Simulation summary

monoclinic Y5ScSe3S3 (Cm, no. 8)
functional: LDA
remark: doubtful: it includes the strain energy of another functional's geometry
mixing enthalpy with respect to R3m Sc2SeS and R3m Y2SeS: 17.70 meV/atom